DFT results

At the PBE level, GaAl4P5 [Imm2] shows a formation energy per atom of -0.60 eV atom⁻¹.

According to PBE, the (010) surface of SnGe2STe2 [#8] (4.2 Å thick film) has an ionisation energy of 4.86 eV.

According to PBEsol, the (110) surface of PdPb4 [#68] (11.8 Å thick film) has a vacuum work function of 3.90 eV.

According to PBE, an antimony-on-arsenic substitution in Li2Mg3As2S [#123] (substituted fraction x = 1/8) has a unit cell dimension a of 3.888 Å, a c lattice constant of 9.829 Å, a mean dopant-site bond length (CN = 9) of 2.914 Å and a change in average atomic volume of 2.186 %.